CaFe3Ni2 (P6/mmm, hexagonal) by r2SCAN meta-GGA => modulus of elasticity in shear 50 GPa, modulus of elasticity in tension 131 GPa